Calculated properties

With PBEsol, we obtain for Ba1 Li2 Sb2 Sr1(11-20) (P-3m1) (film thickness 4.8 Å) a surface energy σ of 0.59 J m-2.

Calculations on the (311) surface of NpO2 (Fm-3m) (8.0 Å film) with MACE-MPA-0 (machine-learned potential) yield a surface energy σ of 1.60 J m-2.

With r²SCAN+SOC, we obtain for Ag1 Mg4 Sc3(110) (P4/mmm) (film thickness 7.4 Å) (remark: doubtful: it includes the strain energy of another functional's geometry) a surface energy σ of 1.10 J m-2.

Calculations on Co2 Cu1 Ti2(100) (P4/mbm) (film thickness 13.3 Å) with PET-OMat-S (machine-learned potential) yield a surface energy σ of 1.97 J m-2.

Calculations on Ga1 La6 Sb2(10-10) (P-62m) (film thickness 22.1 Å) with PBEsol yield a surface energy σ of 0.92 J m-2.

Calculations on Co4 Ge4 Sn2 Y1(001) (I-42m) (film thickness 4.2 Å) with PBEsol yield a surface energy σ of 1.61 J m-2.

With SG4, we obtain for the (110) surface of RhInBi (F-43m) (11.4 Å film) (remark: doubtful: it includes the strain energy of another functional's geometry) a surface energy σ of 0.87 J m-2.

With PBEsol, we obtain for Ge4 Ni1 Pt2(11-20) (R-3m) (film thickness 5.9 Å) a surface energy σ of 1.11 J m-2.

With PBEsol, we obtain for Br2 Cl4 Cs2 Zr1(100) (C2/m) (film thickness 12.8 Å) a surface energy σ of 0.09 J m-2.

With LDA, we obtain for the (001) surface of TiTaGe (I4/mmm) (14.1 Å film) (remark: doubtful: it includes the strain energy of another functional's geometry) a surface energy σ of 1.58 J m-2.

Calculations on Be1 S4 Zn3(100) (I-42m) (film thickness 5.2 Å) with PBEsol yield a surface energy σ of 1.41 J m-2.

With LDA, we obtain for the (010) surface of TiNi2CuAl2 (Amm2) (8.5 Å film) (remark: doubtful: it includes the strain energy of another functional's geometry) a surface energy σ of 1.82 J m-2.

Calculations on the (010) surface of Rh2S3 (Pbcn) (8.9 Å film) with MACE-MPA-0 (machine-learned potential) yield a surface energy σ of 0.78 J m-2.

Calculations on Fe1 Ni1 Pt2(100) (I-4m2) (film thickness 7.4 Å) with HISS (remark: doubtful: it includes the strain energy of another functional's geometry) yield a surface energy σ of 1.78 J m-2.

With r²SCAN, we obtain for the (11-20) surface of AgGaTe2 (R3m) (6.7 Å film) a surface energy σ of 0.18 J m-2.

With HSE06, we obtain for Cd1 Pb2 Se1 Te2(110) (C2/m) (film thickness 8.3 Å) a surface energy σ of 0.14 J m-2.

Calculations on the (100) surface of SrTcO3 (C2/m) (12.2 Å film) with HSE06 yield a surface energy σ of 0.44 J m-2.

Calculations on the (110) surface of Ta5Mo (P4/mmm) (6.9 Å film) with PBEsol yield a surface energy σ of 2.75 J m-2.

With r²SCAN+rVV10, we obtain for Co1 H6 K2 Mg1(11-20) (P-3m1) (film thickness 11.5 Å) a surface energy σ of 0.35 J m-2.

Calculations on Ir1 P1 Zr2(001) (P21/m) (film thickness 14.1 Å) with LDA (remark: doubtful: it includes the strain energy of another functional's geometry) yield a surface energy σ of 2.18 J m-2.

With PET-OMAD-S (machine-learned potential), we obtain for AlB2-type ScZn2(11-20) (film thickness 4.3 Å) a surface energy σ of 1.46 J m-2.

With SevenNet-0 (machine-learned potential), we obtain for As1 Be1 H1 Sr1(11-20) (P3m1) (film thickness 5.9 Å) a surface energy σ of 0.57 J m-2.

Calculations on Cd3 Mg1 Se3 Te1(11-20) (P3m1) (film thickness 6.5 Å) with r²SCAN yield a surface energy σ of 0.35 J m-2.

With r²SCAN+SOC, we obtain for Pt8 Sn1(001) (I4/mmm) (film thickness 4.0 Å) (remark: doubtful: it includes the strain energy of another functional's geometry) a surface energy σ of 1.80 J m-2.

With HSE06, we obtain for iridium pernitride(010) (P21/c) (film thickness 9.8 Å) (remark: doubtful: it includes the strain energy of another functional's geometry) a surface energy σ of 2.67 J m-2.

With r²SCAN+D3(BJ), we obtain for Al1 Cu1 Ga1(100) (P4/nmm) (film thickness 16.3 Å) a surface energy σ of 1.53 J m-2.

With r²SCAN+D3(BJ)-ATM+SOC, we obtain for Ca1 I1 N1 Sr1(11-20) (R-3m) (film thickness 9.6 Å) (remark: doubtful: it includes the strain energy of another functional's geometry) a surface energy σ of 0.71 J m-2.

With HSE06, we obtain for Ag1 Sr4(010) (Fdd2) (film thickness 11.3 Å) (remark: doubtful: it includes the strain energy of another functional's geometry) a surface energy σ of 0.42 J m-2.

Calculations on Sn5 Sr1 Te6(010) (C2/m) (film thickness 13.5 Å) with r²SCAN yield a surface energy σ of 0.26 J m-2.

Calculations on Cu1 La1 Zr1(001) (Cmcm) (film thickness 7.4 Å) with PBEsol yield a surface energy σ of 1.31 J m-2.

With LDA, we obtain for Ac1 H1 O2(100) (P21/m) (film thickness 17.3 Å) (remark: doubtful: it includes the strain energy of another functional's geometry) a surface energy σ of 0.63 J m-2.

Calculations on the (010) surface of TaNbMo2 (Cmm2) (6.9 Å film) with r²SCAN+SOC (remark: doubtful: it includes the strain energy of another functional's geometry) yield a surface energy σ of 2.78 J m-2.